{"formula": "RbAuZnS2", "sg": "C2/m", "case": "Br substituting for S, 1 in 12", "xc": "r2SCAN+D3(BJ)-ATM", "net spin magnetic moment per cell [Bohr magnetons]": 1, "largest local magnetic moment (spin contribution) [Bohr magnetons]": 0.194}
{"formula": "monoclinic Al3InN4", "sg": "#6", "case": "neutral V_{N} defect (site 4 of 8), cell size N_atoms = 32", "xc": "PBEsol", "remark": "doubtful", "net spin magnetic moment per cell [Bohr magnetons]": 0.406, "largest local magnetic moment (spin contribution) [Bohr magnetons]": 0.018}
{"formula": "stannite Cu2ZnSiTe4", "sg": "I-42m", "case": "Fe substituting for Cu, 1 in 8", "xc": "r2SCAN", "net spin magnetic moment per cell [Bohr magnetons]": 3, "largest local magnetic moment (spin contribution) [Bohr magnetons]": 2.836}
{"formula": "hexagonal CdBaOSe", "sg": "#186", "case": "In_{Cd} defect, substitution level 1/8", "xc": "DD-RSH-CAM", "remark": "doubtful", "net spin magnetic moment per cell [Bohr magnetons]": 0.000, "largest local magnetic moment (spin contribution) [Bohr magnetons]": 0.000}
{"formula": "rhombohedral NiSr4O6", "sg": "#167", "case": "neutral V_{Sr} defect (6-fold site), cell size N_atoms = 44", "xc": "mTASK", "net spin magnetic moment per cell [Bohr magnetons]": 1.997, "largest local magnetic moment (spin contribution) [Bohr magnetons]": 0.282}
{"formula": "Pt6NiZn2", "sg": "Fmmm", "case": "neutral Pt vacancy (next to 2 Ni, 8 Pt and 2 Zn), 27-atom cell", "xc": "PBEsol", "remark": "doubtful", "net spin magnetic moment per cell [Bohr magnetons]": 1.506}
{"formula": "trigonal CdTlSbBr6", "sg": "#149", "case": "neutral H_{i} defect, cell size N_atoms = 27", "xc": "PBEsol", "net spin magnetic moment per cell [Bohr magnetons]": 1, "largest local magnetic moment (spin contribution) [Bohr magnetons]": 0.428}
{"formula": "SbVO4", "sg": "I41md", "case": "neutral V vacancy, 24-atom cell", "xc": "r2SCAN", "net spin magnetic moment per cell [Bohr magnetons]": 3, "largest local magnetic moment (spin contribution) [Bohr magnetons]": 0.900}
{"formula": "InGaN2", "sg": "Pm", "case": "Zn substituting for Ga (site 2 of 3), 1 in 6", "xc": "r2SCANh", "remark": "doubtful", "net spin magnetic moment per cell [Bohr magnetons]": 0.250, "largest local magnetic moment (spin contribution) [Bohr magnetons]": 0.079}
{"formula": "monoclinic TiLu2MgO6", "sg": "#14", "case": "Bi_{Ti} defect, substitution level 1/4", "xc": "HLE17", "net spin magnetic moment per cell [Bohr magnetons]": 1, "largest local magnetic moment (spin contribution) [Bohr magnetons]": 0.174}
{"formula": "rhombohedral Bi2Au3Rb2Fr", "sg": "#166", "case": "Ge_{Bi} defect, substitution level 1/8", "xc": "r2SCAN50", "net spin magnetic moment per cell [Bohr magnetons]": 1, "largest local magnetic moment (spin contribution) [Bohr magnetons]": 0.242}
{"formula": "Mg2InCr3S8", "sg": "R-3m", "case": "Cu substituting for Mg, 1 in 4", "xc": "PBEsol", "remark": "not the ground state", "net spin magnetic moment per cell [Bohr magnetons]": 17, "largest local magnetic moment (spin contribution) [Bohr magnetons]": 2.715}
{"formula": "SiO2", "sg": "P212121", "case": "Pt substituting for Si (site 1 of 2), 12.5% Pt", "xc": "r2SCAN", "net spin magnetic moment per cell [Bohr magnetons]": 2, "largest local magnetic moment (spin contribution) [Bohr magnetons]": 0.799}
{"formula": "triclinic K2GeSe3", "sg": "#2", "case": "Cl_{Se} defect (site 1 of 3), substitution level 1/18", "xc": "PBEsol", "net spin magnetic moment per cell [Bohr magnetons]": 1, "largest local magnetic moment (spin contribution) [Bohr magnetons]": 0.186}
{"formula": "triclinic iron trichloride (FeCl3)", "sg": "#1", "case": "Zn_{Fe} defect (site 1 of 2), substitution level 1/8", "xc": "vdW-DF-C09", "net spin magnetic moment per cell [Bohr magnetons]": 4.013, "largest local magnetic moment (spin contribution) [Bohr magnetons]": 3.598}
{"formula": "monoclinic In2B5N7", "sg": "#8", "case": "Si_{B} defect (site 4 of 5), substitution level 1/15", "xc": "r2SCAN", "remark": "doubtful", "net spin magnetic moment per cell [Bohr magnetons]": 0.926}
{"formula": "rhombohedral RhKSe2", "sg": "#160", "case": "Mn_{Rh} defect, dopant: Mn, 14.3%", "xc": "DD-r2SCANH", "net spin magnetic moment per cell [Bohr magnetons]": 4, "largest local magnetic moment (spin contribution) [Bohr magnetons]": 4.234}
{"formula": "chalcopyrite CuAlS2", "sg": "I-42d", "case": "Ge substituting for Cu, 1 in 10", "xc": "BEEF-vdW", "net spin magnetic moment per cell [Bohr magnetons]": 0.996, "largest local magnetic moment (spin contribution) [Bohr magnetons]": 0.237}
{"formula": "PdCr2Te6", "case": "neutral V_{Cr} defect in a sheet, cell size N_atoms = 36", "xc": "r2SCAN+rVV10", "remark": "doubtful: the moment doesn't fit the electron count, so bands are partly filled on this k-mesh", "net spin magnetic moment per cell [Bohr magnetons]": 18.45, "largest local magnetic moment (spin contribution) [Bohr magnetons]": 3.132}
{"formula": "monoclinic VAlSrO5", "sg": "#15", "case": "neutral v_{V} defect, cell size N_atoms = 32", "xc": "r2SCAN+D3(BJ)", "net spin magnetic moment per cell [Bohr magnetons]": 1, "largest local magnetic moment (spin contribution) [Bohr magnetons]": 0.432}
{"formula": "monoclinic CdAg4Ge2S7", "sg": "#9", "case": "Pd_{Ag} defect (site 4 of 4), substitution level 1/8", "xc": "r2SCAN+rVV10", "net spin magnetic moment per cell [Bohr magnetons]": 1, "largest local magnetic moment (spin contribution) [Bohr magnetons]": 0.491}
{"formula": "cubic CoIr7", "sg": "#225", "case": "Pd_{Co} defect, substitution level 1/4", "xc": "PBEsol", "remark": "doubtful", "net spin magnetic moment per cell [Bohr magnetons]": 5.679}
{"formula": "trigonal Hg2Cd4Se3Te3", "sg": "#156", "case": "Ag_{Hg} defect (next to 1 Se and 3 Te), substitution level 1/6", "xc": "HSE06", "remark": "doubtful", "net spin magnetic moment per cell [Bohr magnetons]": 0.000, "largest local magnetic moment (spin contribution) [Bohr magnetons]": 0.000}
{"formula": "rhombohedral double perovskite TaBiBa2O6", "case": "Cr_{Bi} defect, substitution level 1/4", "xc": "optB88-vdW", "net spin magnetic moment per cell [Bohr magnetons]": 3, "largest local magnetic moment (spin contribution) [Bohr magnetons]": 2.796}
{"formula": "trirutile-type Bi2MgO6", "case": "Mn_{Bi} defect, substitution level 1/8", "xc": "r2SCAN", "net spin magnetic moment per cell [Bohr magnetons]": 2.002, "largest local magnetic moment (spin contribution) [Bohr magnetons]": 2.539}
{"formula": "wadsleyite (Mg2SiO4)", "sg": "Imma", "case": "As substituting for Si, 1 in 4", "xc": "PBEsol", "net spin magnetic moment per cell [Bohr magnetons]": 0.999, "largest local magnetic moment (spin contribution) [Bohr magnetons]": 0.226}
{"formula": "rhombohedral In2YKCl6", "sg": "#146", "case": "Sr_{Y} defect, substitution level 1/4", "xc": "MS1", "net spin magnetic moment per cell [Bohr magnetons]": 0.999, "largest local magnetic moment (spin contribution) [Bohr magnetons]": 0.428}
{"formula": "tetragonal MoZrO4", "sg": "#141", "case": "Hf_{Zr} defect, substitution level 1/4", "xc": "r2SCAN+rVV10", "net spin magnetic moment per cell [Bohr magnetons]": 8, "largest local magnetic moment (spin contribution) [Bohr magnetons]": 1.437}
{"formula": "tetragonal MnCu2GeS4", "sg": "#121", "case": "Cd_{Cu} defect, substitution level 1/8", "xc": "r2SCAN", "net spin magnetic moment per cell [Bohr magnetons]": 19.01, "largest local magnetic moment (spin contribution) [Bohr magnetons]": 4.232}
{"formula": "rock salt burnt lime", "case": "Ge_{O} defect, dopant: Ge, 6.25%", "xc": "r2SCAN", "net spin magnetic moment per cell [Bohr magnetons]": 2, "largest local magnetic moment (spin contribution) [Bohr magnetons]": 0.849}
{"formula": "trigonal Ge5Si5C2", "sg": "#156", "case": "neutral V_{Si} defect (next to 3 C and 1 Ge), cell size N_atoms = 36", "xc": "r2SCAN", "remark": "doubtful: the moment doesn't fit the electron count, so bands are partly filled on this k-mesh", "net spin magnetic moment per cell [Bohr magnetons]": 1.251, "largest local magnetic moment (spin contribution) [Bohr magnetons]": 0.182}
{"formula": "Ga2S2Te", "sg": "I41md", "case": "Fe substituting for Ga, 1 in 16", "xc": "PBEsol", "net spin magnetic moment per cell [Bohr magnetons]": 5, "largest local magnetic moment (spin contribution) [Bohr magnetons]": 3.366}